First-principles data

r2SCAN+rVV10 gives NaBiP<sub>2</sub>Se<sub>6</sub> (space group P2<sub>1</sub>) a crystallographic density D<sub>x</sub> of 5.04 g/cm³, a formation energy with respect to competing phases of 6 meV atom⁻¹ and an energy of cohesion of 3.14 eV/atom. DFT-r2SCAN gives CsRbPb<sub>2</sub>F<sub>6</sub> (space group Amm2) a crystallographic density D<sub>x</sub> of 5.67 g/cm³, a formation energy with respect to competing phases of 16 meV atom⁻¹ and an energy of cohesion of 3.93 eV/atom. r2SCAN+rVV10 predicts that RbCl<sub>5</sub> (space group P6<sub>3</sub>/mmc) has a crystallographic density D<sub>x</sub> of 2.41 g/cm³, a formation energy with respect to competing phases of 56 meV atom⁻¹ and an energy of cohesion of 2.11 eV/atom. DFT-r2SCAN gives Be(OH)F (space group C2) a crystallographic density D<sub>x</sub> of 2.03 g/cm³. DFT-PBE predicts that MoH2 (space group P63mc) has a crystallographic density D<sub>x</sub> of 7.77 g/cm³, a formation energy with respect to competing phases of 59 meV atom⁻¹, an energy of cohesion of 3.56 eV/atom and a DOS(E<sub>F</sub>) of 0.29 per eV per atom. DFT-r2SCAN predicts that tetragonal YC<sub>2</sub> has a crystallographic density D<sub>x</sub> of 4.49 g/cm³, an energy of cohesion of 6.81 eV/atom and a DOS(E<sub>F</sub>) of 0.25 per eV per atom. Experiment gives YC2 (I4/mmm) a density of 4.53 g/cm³ (tetragonal) and a cohesive energy of 6.81 eV per atom (tetragonal, atomization energy from thermochemical data at 298 K). DFT-r2SCAN predicts that Al<sub>3</sub>NbO<sub>6</sub> (space group R3m) has a crystallographic density D<sub>x</sub> of 4.66 g/cm³, a formation energy with respect to competing phases of 63 meV atom⁻¹ and an energy of cohesion of 6.49 eV/atom. DFT-r2SCAN gives BiRhTe (space group P213) a crystallographic density D<sub>x</sub> of 10.31 g/cm³, a formation energy with respect to competing phases of -73 meV atom⁻¹ and an energy of cohesion of 3.75 eV/atom. When BiRhTe (pyrite type) is measured, the density is 10.61 g/cm³ (298 K, X-ray density). r2SCAN+rVV10 predicts that Li<sub>5</sub>Pt<sub>2</sub> (space group Cmmm) has a crystallographic density D<sub>x</sub> of 7.26 g/cm³, a formation energy with respect to competing phases of 35 meV atom⁻¹, an energy of cohesion of 3.31 eV/atom and a DOS(E<sub>F</sub>) of 0.26 per eV per atom. r2SCAN+rVV10 predicts that GeOsSe (space group P2<sub>1</sub>/c) has a crystallographic density D<sub>x</sub> of 10.93 g/cm³, a formation energy with respect to competing phases of 18 meV atom⁻¹ and an energy of cohesion of 5.28 eV/atom. r2SCAN+rVV10 predicts that Zn<sub>2</sub>NF (space group Pmc2<sub>1</sub>) has a crystallographic density D<sub>x</sub> of 5.23 g/cm³, a formation energy with respect to competing phases of 6 meV atom⁻¹ and an energy of cohesion of 3.28 eV/atom. DFT-r2SCAN predicts that IrBe<sub>2</sub>Al (space group F-43m) has a crystallographic density D<sub>x</sub> of 8.58 g/cm³, an energy of cohesion of 4.93 eV/atom and a DOS(E<sub>F</sub>) of 0.325 per eV per atom. DFT-r2SCAN predicts that CsRhCd<sub>4</sub>As<sub>2</sub> (space group P4/mmm) has a crystallographic density D<sub>x</sub> of 6.55 g/cm³, a formation energy with respect to competing phases of 183 meV atom⁻¹, an energy of cohesion of 2.22 eV/atom and a DOS(E<sub>F</sub>) of 0.25 per eV per atom. DFT-r2SCAN gives SrCdBiH (space group R-3m) a crystallographic density D<sub>x</sub> of 6.46 g/cm³ and an energy of cohesion of 2.39 eV/atom. DFT-r2SCAN gives Hf<sub>3</sub>N<sub>2</sub>S (space group R3m) a crystallographic density D<sub>x</sub> of 12.26 g/cm³, an energy of cohesion of 6.90 eV/atom and a DOS(E<sub>F</sub>) of 0.128 per eV per atom. DFT-r2SCAN predicts that TiBeP<sub>2</sub> (space group P3m1) has a crystallographic density D<sub>x</sub> of 3.20 g/cm³, a formation energy with respect to competing phases of 155 meV atom⁻¹, an energy of cohesion of 4.49 eV/atom and a DOS(E<sub>F</sub>) of 0.18 per eV per atom. r2SCAN+rVV10 predicts that ordered CsHg<sub>2.5</sub>Cd<sub>0.5</sub> (space group Cmcm) has a crystallographic density D<sub>x</sub> of 7.41 g/cm³, a formation energy with respect to competing phases of 88 meV atom⁻¹, an energy of cohesion of 0.98 eV/atom and a DOS(E<sub>F</sub>) of 0.32 per eV per atom. DFT-r2SCAN predicts that PtGeO4 (space group P2/m) has a crystallographic density D<sub>x</sub> of 9.08 g/cm³, a formation energy with respect to competing phases of 41 meV atom⁻¹ and an energy of cohesion of 4.67 eV/atom. DFT-PBE gives La<sub>2</sub>Ge (space group I4/mcm) a crystallographic density D<sub>x</sub> of 6.30 g/cm³, a formation energy with respect to competing phases of 89 meV atom⁻¹, an energy of cohesion of 4.62 eV/atom and a DOS(E<sub>F</sub>) of 1.33 per eV per atom. r2SCAN+rVV10 predicts that BaPb<sub>2</sub>Sb<sub>2</sub> (space group R-3m) has a crystallographic density D<sub>x</sub> of 7.27 g/cm³, a formation energy with respect to competing phases of -55 meV atom⁻¹, an energy of cohesion of 3.40 eV/atom and a DOS(E<sub>F</sub>) of 0.01 per eV per atom. DFT-r2SCAN predicts that LiMg2Ga2 (space group P4/m) has a crystallographic density D<sub>x</sub> of 3.61 g/cm³, a formation energy with respect to competing phases of 71 meV atom⁻¹, an energy of cohesion of 2.30 eV/atom and a DOS(E<sub>F</sub>) of 0.29 per eV per atom. r2SCAN+rVV10 predicts that CsSc(SO4)2 (space group P-3m1) has a crystallographic density D<sub>x</sub> of 3.08 g/cm³, a formation energy with respect to competing phases of 13 meV atom⁻¹ and an energy of cohesion of 5.08 eV/atom. Experimentally, CsSc(SO4)2 (trigonal, anhydrous alum type, P321) has a density of 3.065 g/cm³ (293 K, pycnometry). DFT-r2SCAN gives LiMnS<sub>2</sub> (space group I4<sub>1</sub>/amd) a crystallographic density D<sub>x</sub> of 3.24 g/cm³, a formation energy with respect to competing phases of 9 meV atom⁻¹, an energy of cohesion of 3.83 eV/atom and a DOS(E<sub>F</sub>) of 0.15 per eV per atom. r2SCAN+rVV10 predicts that Na<sub>5</sub>O<sub>2</sub>Cl (space group R3m) has a crystallographic density D<sub>x</sub> of 2.32 g/cm³, a formation energy with respect to competing phases of 94 meV atom⁻¹ and an energy of cohesion of 3.06 eV/atom. DFT (LDA) gives Rb2CaSiO4 (space group I-4) a crystallographic density D<sub>x</sub> of 3.76 g/cm³. DFT-r2SCAN predicts that ordered Mg<sub>0.4</sub>Zn<sub>0.6</sub>Pt (space group Cmmm) has a crystallographic density D<sub>x</sub> of 13.89 g/cm³, a formation energy with respect to competing phases of -6 meV atom⁻¹, an energy of cohesion of 4.38 eV/atom and a DOS(E<sub>F</sub>) of 0.24 per eV per atom. DFT-PBE predicts that BaLuCuSe<sub>3</sub> (space group Cmcm) has a crystallographic density D<sub>x</sub> of 6.64 g/cm³, a formation energy with respect to competing phases of -52 meV atom⁻¹ and an energy of cohesion of 4.46 eV/atom. DFT-r2SCAN predicts that Nb<sub>4</sub>Mo<sub>11</sub> (space group I4/m) has a crystallographic density D<sub>x</sub> of 9.74 g/cm³, a formation energy with respect to competing phases of 0 meV atom⁻¹, an energy of cohesion of 5.92 eV/atom and a DOS(E<sub>F</sub>) of 0.52 per eV per atom. DFT-r2SCAN gives Zr2Cu2In (space group P4/mbm) a crystallographic density D<sub>x</sub> of 7.85 g/cm³, a formation energy with respect to competing phases of 22 meV atom⁻¹, an energy of cohesion of 4.64 eV/atom and a DOS(E<sub>F</sub>) of 0.63 per eV per atom. DFT-r2SCAN gives Sc<sub>2</sub>NiGa (space group Fm-3m) a crystallographic density D<sub>x</sub> of 5.26 g/cm³, a formation energy with respect to competing phases of 52 meV atom⁻¹, an energy of cohesion of 4.44 eV/atom and a DOS(E<sub>F</sub>) of 0.57 per eV per atom. DFT-PBEsol gives Zr6ReSb2 (space group P-62m) a crystallographic density D<sub>x</sub> of 8.48 g/cm³ and a DOS(E<sub>F</sub>) of 1.13 per eV per atom. DFT-r2SCAN gives Th5Sc2Ir3 (space group P4/mbm) a crystallographic density D<sub>x</sub> of 11.40 g/cm³, a formation energy with respect to competing phases of 127 meV atom⁻¹, an energy of cohesion of 6.52 eV/atom and a DOS(E<sub>F</sub>) of 0.81 per eV per atom.